Simulation summary

Calculations on the (010) face of Mn$_{2}$SbVO$_{6}$ in P2$_{1}$/c, monoclinic (5.4 Å film) with r²SCAN (remark: not the ground state) yield a magnetization M of 1.00 μB/atom.

With HLE17, we obtain for KSmPdO$_{3}$ in C2/m, monoclinic a magnetization M of 0.83 μB/atom.

With HSE06, we obtain for the (11$\bar{2}$0) face of CoNiCu$_{2}$ in R3m, rhombohedral (3.7 Å film) a magnetization M of 0.75 μB/atom.

With HSE06, we obtain for the (100) face of UAsS in P4/nmm, tetragonal (9.5 Å film) a magnetization M of 0.86 μB/atom.

Calculations on the (0001) face of Fe$_{6}$Co in R$\bar{3}$m, rhombohedral (11.3 Å film) with PBEsol yield a magnetization M of 2.31 μB/atom.

With WC, we obtain for the (11-20) surface of Mn2AuN in R-3m (8.6 Å film) a magnetization M of 1.28 μB/atom.

With HSE06, we obtain for the (10$\bar{1}$0) face of BaMnP$_{2}$Se$_{8}$ in P$\bar{3}$, trigonal (10.5 Å film) a magnetization M of 0.25 μB/atom.

With PBEsol, we obtain for the (100) face of SrFeB in P4/nmm, tetragonal (9.2 Å film) a magnetization M of 0.19 μB/atom.

Calculations on a (001) film of Fe3Co4 (about 10 Å thick ({100} on the underlying cubic axes), with Pd for the outermost Co) with HISS yield a magnetization M of 1.98 μB/atom.

Calculations on the (010) face of La$_{2}$ScTiO$_{6}$ in P2$_{1}$/c, monoclinic (8.5 Å film) with r2SCAN+D3(BJ)-ATM yield a magnetization M of 0.10 μB/atom.

With BLYP, we obtain for Mg$_{2}$RuIrZn$_{2}$ in Pm, monoclinic a magnetization M of 0.07 μB/atom.

With r²SCAN, we obtain for V2CoOs in P4/mmm a magnetization M of 0.68 μB/atom.

Calculations on the (101) face of Rb$_{2}$VCl$_{4}$Br$_{2}$ in I4/mmm, tetragonal (11.5 Å film) with r2SCAN+D3(BJ)-ATM yield a magnetization M of 0.11 μB/atom.

Calculations on the (001) surface of ScCr2Te4 in C2/m (18.4 Å film) with r²SCAN yield a magnetization M of 1.00 μB/atom.

Calculations on the (10$\bar{1}$1) face of RhCo$_{4}$ in R$\bar{3}$m, rhombohedral (6.6 Å film) with PBEsol yield a magnetization M of 1.52 μB/atom.

With LDA, we obtain for the (11-20) surface of FeCo3Pd2 in P3m1 (5.2 Å film) a magnetization M of 1.48 μB/atom.

Calculations on a (111) film of Cs2MnBr6 (about 12 Å thick (on the ordered crystal's own axes), with Tl for the outermost Cs) with r²SCAN yield a magnetization M of 0.33 μB/atom.

With r2SCAN+rVV10, we obtain for the (010) face of NiCu$_{5}$ in Amm2, orthorhombic (3.8 Å film) a magnetization M of 0.08 μB/atom.

Calculations on VMnRuZn in F$\bar{4}$3m, cubic with r²SCAN (remark: doubtful) yield a magnetization M of 0.52 μB/atom.

Calculations on the (001) face of ZrFe$_{4}$Si$_{2}$ in P4$_{2}$/mnm, tetragonal (5.5 Å film) with PBEsol yield a magnetization M of 1.12 μB/atom.

Calculations on a (11-20) film of Ba2AgSi (about 9 Å thick (on the ordered crystal's own axes), with Cu for the outermost Ag) with r²SCAN yield a magnetization M of 0.00 μB/atom.

With HSE03, we obtain for a sheet of V$_{3}$CrSe$_{8}$ in R$\bar{3}$m, rhombohedral (2 layers) (remark: doubtful: the cells may be in different spin or electronic states, so their differences needn't come from the stated change) a magnetization M of 0.46 μB/atom.

Calculations on Co$_{10}$InRh$_{3}$Ni$_{2}$ in Pm, monoclinic with HSE06 yield a magnetization M of 1.45 μB/atom.

Calculations on the (001) face of CoPd$_{2}$ in Immm, orthorhombic (12.1 Å film) with AM05 yield a magnetization M of 0.91 μB/atom.

With HSE06, we obtain for the (001) face of VO in P4/nmm, tetragonal (13.4 Å film) a magnetization M of 0.81 μB/atom.

With PBEsol+U, we obtain for the (101) face of U$_{2}$O$_{2}$Te in I4/mmm, tetragonal (3.7 Å film) a magnetization M of 1.20 μB/atom.

Calculations on the (11$\bar{2}$0) face of MnFe$_{3}$Ni in R3m, rhombohedral (8.5 Å film) with PBEsol (remark: doubtful) yield a magnetization M of 1.19 μB/atom.

With HSE06, we obtain for LaRuSbO6 in P312 a magnetization M of 0.22 μB/atom.

With HSE06, we obtain for VO$_{2}$ in P$\bar{1}$, triclinic a magnetization M of 0.33 μB/atom.

With PBEsol, we obtain for the (110) face of B2 SmTl (8.2 Å film) a magnetization M of 2.98 μB/atom.

Calculations on MoWP2O8F2 in P-1 with WC yield a magnetization M of 0.17 μB/atom.

With r²SCAN, we obtain for Fe$_{3}$Ni in Immm, orthorhombic a magnetization M of 2.25 μB/atom.